Simulation summary

Compound & Case & Theory & Nitrogen-14 hyperfine interaction tensor eigenvalue closest to zero [MHz] & ¹⁴N principal hyperfine coupling constant (middle by magnitude) [MHz] & ¹⁴N hyperfine A-tensor eigenvalue with the largest absolute value [MHz] & Core-polarization contribution to the ¹⁴N isotropic hyperfine coupling constant [MHz] \\
\hline
beta-trisilicon tetranitride & platinum substitutional on silicon, charge -1, spin 1/2, about C1 symmetry, nucleus: N with 2 Si at 1.66 to 1.67 Å and 1 Pt at 1.97 Å, 1.97 Å from the atom with the most spin & HSE06 hybrid DFT & 0.87 & 1.15 & 9.97 & -2.44 \\
AlN (aluminium nitride) & aluminum–nitrogen divacancy, charge -1, spin 1/2, about Cs symmetry, nucleus: N with 4 Al at 1.84 to 1.93 Å, 3.13 Å from the atom with the most spin, mean of 2 alike & HSE06 hybrid DFT & 4.58 & 4.62 & 9.26 & -1.36 \\